{"compound": "Ca2VN3", "space_group": "Cmc21, #36", "system": "As_N defect (4-fold site), 1 out of 18", "method": "HSE06", "calculated widest gap near the Fermi level [eV]": 2.829, "calculated gap between filled and empty levels [eV]": 2.829}